Simulation summary

r²SCAN predicts that ordered MnAl0.5In0.5 (P4/mmm, No. 123) has a total magnetic moment per atom of 1.61 Bohr magnetons per atom. r²SCAN predicts that Mn2FeCoNi2 (P3m1, No. 156) has a total magnetic moment per atom of 2.25 Bohr magnetons per atom. PBEsol+SOC predicts that PuRu2 (P6_3/mmc, No. 194) has a total magnetic moment per atom of 1.23 Bohr magnetons per atom. LDA gives SrCrFeP2 (I-4m2, No. 119) (remark: doubtful: it relaxed to a cell whose proportions differ from the given one's by over 8%) a total magnetic moment per atom of 0.38 Bohr magnetons per atom.